First-principles data

Compound	Symmetry	Theory	Result
Sc₆IrIn₅	Immm	r2SCAN	11 component of the elastic stiffness tensor in Voigt notation 122 GPa; 12 component of the elastic stiffness tensor in Voigt notation 77.7 GPa; 13 component of the elastic stiffness tensor in Voigt notation 34.4 GPa; 22 component of the elastic stiffness tensor in Voigt notation 101 GPa; 23 component of the elastic stiffness tensor in Voigt notation 65.4 GPa; 33 component of the elastic stiffness tensor in Voigt notation 126 GPa
K₂Cd₂O₃	P2₁/c	r2SCAN	46 component of the elastic stiffness tensor in Voigt notation 2.4 GPa
La₂YScSb₄	P2/m	r2SCAN+rVV10	11 component of the elastic stiffness tensor in Voigt notation 107 GPa; 12 component of the elastic stiffness tensor in Voigt notation 32.5 GPa; 13 component of the elastic stiffness tensor in Voigt notation 46.3 GPa; 22 component of the elastic stiffness tensor in Voigt notation 108 GPa; 23 component of the elastic stiffness tensor in Voigt notation 46.7 GPa; 33 component of the elastic stiffness tensor in Voigt notation 93.3 GPa
BaYNiS3	Cmcm	r2SCAN	44 component of the elastic stiffness tensor in Voigt notation 11.6 GPa; 55 component of the elastic stiffness tensor in Voigt notation 33.7 GPa; 66 component of the elastic stiffness tensor in Voigt notation 46.1 GPa